First-principles data

compound; symmetry; case; functional; volume per atom [Å³/atom]
orthorhombic MoNiAg₂Al₆ intermetallic; Amm2; uniaxial strain ∥ [100]: -3%; PET-MAD-S 1.6 (machine-learned potential); 14.9
hexagonal Ti₄Al₃ intermetallic; P6/mmm; uniaxial strain ∥ [112̄0]: +1%; DFT (PBEsol); 16.0